Q: What does DFT-PBEsol give for orthorhombic RuCo₃Si₈ (Cmmm) (-2.25% biaxial strain in (001), no Poisson relaxation)?
A: The average nearest-neighbor distance is 2.270 Å, the d_min(Ru–first shell) is 2.372 Å and the longest Ru bond length in the first coordination shell is 2.385 Å.

Q: What does DFT-PBE give for monoclinic Cu₇In₃ (C2) (uniaxially strained by +2% along [010], zero transverse strain)?
A: The average nearest-neighbor distance is 2.654 Å, the d_min(In–first shell) is 2.676 Å and the longest In bond length in the first coordination shell is 3.002 Å.

Q: What does DFT-PBEsol give for tetragonal HfGeO₄ (P4̄m2) (remark: doubtful)?
A: The average nearest-neighbor distance is 1.937 Å and the average distance from the Ge site to its 4 nearest neighbors is 1.910 Å.

Task: estimate the DFT (r2SCAN) result for tetragonal Zr₃SiO₈ (P4/mmm) (in the unit cell of Zr₃TiO₈).
Answer: average nearest-neighbor distance 2.160 Å and average distance from the Si site to its 8 nearest neighbors 2.115 Å

Q: What does DFT-PBE give for rhombohedral CaRu₂HfO₆ (R32) (in the unit cell of CaAl₂HfO₆)?
A: The average nearest-neighbor distance is 1.953 Å and the average distance from the Ru site to its 6 nearest neighbors is 1.942 Å.

Task: estimate the DFT-PBEsol result for monoclinic TiIrSi₂ (P2₁/m) (uniaxially strained by +2.25% along [001], zero transverse strain).
Answer: average nearest-neighbor distance 2.441 Å, d_min(Ti–first shell) 2.448 Å and longest Ti bond length in the first coordination shell 2.678 Å

Task: estimate the DFT-PBEsol result for orthorhombic PbZn₂Se₃ (Immm) (in the unit cell of HgZn₂Se₃).
Answer: average nearest-neighbor distance 2.607 Å and average distance from the Pb site to its 6 nearest neighbors 2.837 Å

Q: What does DFT-PBE give for orthorhombic CuCo₂Ni (Pmm2) (under +3.38% shear between [100] and [001])?
A: The average nearest-neighbor distance is 2.449 Å, the d_min(Ni–first shell) is 2.454 Å and the longest Ni bond length in the first coordination shell is 2.532 Å.

Q: What does DFT-PBE give for orthorhombic ordered Ge₀.₂₅Si₀.₇₅O₂ (Immm) (under +4.5% shear between [010] and [001])?
A: The average nearest-neighbor distance is 1.795 Å, the d_min(Si–first shell) is 1.778 Å and the longest Si bond length in the first coordination shell is 1.900 Å.

Q: What does DFT-PBE give for thiospinel MnCr₂S₄ (in the unit cell of HgCr₂S₄)?
A: The average nearest-neighbor distance is 2.455 Å and the average distance from the Mn site to its 4 nearest neighbors is 2.450 Å.

Task: estimate the DFT-PBE result for VTiSi2 (Cmmm) (on the lattice of HfTiSi2).
Answer: average nearest-neighbor distance 2.648 Å and average distance from the V site to its 12 nearest neighbors 2.822 Å

Task: estimate the DFT (r2SCAN) result for Ti2CuAl (P4/mmm) (+5.4% shear strain between [001] and [110]).
Answer: average nearest-neighbor distance 2.658 Å, d_min(Ti–first shell) 2.593 Å and longest Ti bond length in the first coordination shell 2.896 Å

Task: estimate the DFT-PBEsol result for tetragonal Pb₂SnSe₂Te (I4mm) (uniaxially strained by -2.25% along [100], zero transverse strain).
Answer: average nearest-neighbor distance 2.990 Å, d_min(Se–first shell) 2.945 Å and longest Se bond length in the first coordination shell 3.199 Å

Task: estimate the DFT-PBEsol result for In4Se3 (Pnnm) (+3.6% biaxial strain in the (001) plane, other dimensions held).
Answer: average nearest-neighbor distance 2.739 Å, d_min(Se–first shell) 2.661 Å and longest Se bond length in the first coordination shell 3.170 Å

Task: estimate the DFT-PBEsol result for BaPb2Zr3O9 (Amm2) (+3% uniaxial strain along [100], other dimensions held).
Answer: average nearest-neighbor distance 2.155 Å, d_min(Pb–first shell) 2.344 Å and longest Pb bond length in the first coordination shell 2.344 Å

Q: What does DFT-PBE give for orthorhombic Ga₄PAs₂Sb (Pmm2) (in the unit cell of Al₄PAs₂Sb)?
A: The average nearest-neighbor distance is 2.461 Å and the average distance from the Ga site to its 4 nearest neighbors is 2.511 Å.

Task: estimate the DFT-PBEsol result for monoclinic LaScTa₂O₈ (Cm) (+2% biaxial strain in (001), no Poisson relaxation).
Answer: average nearest-neighbor distance 1.994 Å, d_min(La–first shell) 2.383 Å and longest La bond length in the first coordination shell 2.685 Å

Q: What does DFT-PBE give for SnSi3O8 (C2) (on the lattice of GeSi3O8)?
A: The average nearest-neighbor distance is 1.657 Å and the average distance from the Sn site to its 4 nearest neighbors is 1.958 Å.

Q: What does DFT-PBE give for TaNiGe2Si2 (F222) (on the lattice of VNiGe2Si2)?
A: The average nearest-neighbor distance is 2.633 Å and the average distance from the Ta site to its 10 nearest neighbors is 2.650 Å.

Task: estimate the DFT-PBEsol result for trigonal ordered Ge₀.₇₅Si₀.₂₅ (P3m1) (under +2.25% shear between [0001] and [112̄0]).
Answer: average nearest-neighbor distance 2.420 Å, d_min(Si–first shell) 2.413 Å and longest Si bond length in the first coordination shell 2.424 Å

Task: estimate the DFT-PBEsol result for NaLaZr2O6 (Imm2) (+2% uniaxial strain along [010], other dimensions held).
Answer: average nearest-neighbor distance 2.151 Å, d_min(Zr–first shell) 2.076 Å and longest Zr bond length in the first coordination shell 2.165 Å

Q: What does DFT-PBE give for RuRhCo2 (C2/m) (+2% biaxial strain in the (100) plane, other dimensions held)?
A: The average nearest-neighbor distance is 2.592 Å, the d_min(Rh–first shell) is 2.616 Å and the longest Rh bond length in the first coordination shell is 2.683 Å.

Task: estimate the DFT-PBEsol result for trigonal SnGe₂Se₃ (P3̄m1) (+3% biaxial strain in (0001), no Poisson relaxation).
Answer: average nearest-neighbor distance 2.881 Å, d_min(Sn–first shell) 2.996 Å and longest Sn bond length in the first coordination shell 2.996 Å

Task: estimate the DFT (r2SCAN) result for rhombohedral ordered Sn₀.₅Ge₀.₅O₂ (R3̄m) (in the unit cell of SnSiO₄).
Answer: average nearest-neighbor distance 1.713 Å and average distance from the Ge site to its 4 nearest neighbors 1.668 Å

Q: What does DFT-PBEsol give for trigonal ordered Cd₀.₅Zn₀.₅Se (P3m1) (uniaxially strained by +1.5% along [0001], zero transverse strain)?
A: The average nearest-neighbor distance is 2.507 Å, the d_min(Se–first shell) is 2.457 Å and the longest Se bond length in the first coordination shell is 2.647 Å.

Task: estimate the DFT-PBEsol result for cubic LiPdSn₂ (Fm3̄m) (in the unit cell of LiPdGa₂).
Answer: average nearest-neighbor distance 2.639 Å and average distance from the Sn site to its 8 nearest neighbors 2.639 Å

Task: estimate the DFT (LDA) result for rhombohedral Li₂NbTaO₆ (R3) (in the unit cell of Li₂NbBiO₆).
Answer: average nearest-neighbor distance 1.965 Å and average distance from the Ta site to its 6 nearest neighbors 2.004 Å

Task: estimate the DFT-PBEsol result for monoclinic Fe₂PtNi₂ (Cm) (+3% biaxial strain in (001), no Poisson relaxation).
Answer: average nearest-neighbor distance 2.513 Å, d_min(Ni–first shell) 2.472 Å and longest Ni bond length in the first coordination shell 2.682 Å

Task: estimate the DFT-PBEsol result for Zr3Si3N8 (P-6).
Answer: average nearest-neighbor distance 1.834 Å, cell length a 8.323 Å, lattice parameter c 3.148 Å and average distance from the Zr site to its 4 nearest neighbors 2.030 Å

Q: What does DFT-PBEsol give for orthorhombic TiVO₄ (Pnc2) (-3.6% biaxial strain in (100), no Poisson relaxation)?
A: The average nearest-neighbor distance is 1.832 Å, the d_min(V–first shell) is 1.828 Å and the longest V bond length in the first coordination shell is 1.925 Å.

Q: What does DFT-PBE give for orthorhombic Ti₃MoN₂ (Imm2) (-3% biaxial strain in (001), no Poisson relaxation)?
A: The average nearest-neighbor distance is 2.019 Å, the d_min(Mo–first shell) is 2.028 Å and the longest Mo bond length in the first coordination shell is 2.071 Å.

Q: What does DFT-PBE give for tetragonal SrAl₂TiO₆ (P4/mmm) (in the unit cell of SrAl₂ZrO₆)?
A: The average nearest-neighbor distance is 1.989 Å and the average distance from the Ti site to its 12 nearest neighbors is 2.509 Å.